Computed values

* Zr/Cu(111) (single adatom): r²SCAN+rVV10 (remark: functionals disagree on its spin) shortest distance to an Cu atom at the most stable adsorption site 2.46 Å, adatom z coordinate at its ground-state site, with the clean surface's topmost atom at z = 0 1.94 Å, Bader charge at the preferred adsorption site 1.06 e, magnitude of the adatom's Hirshfeld magnetic moment (spin only) at the lowest-energy site 1.34 Bohr magnetons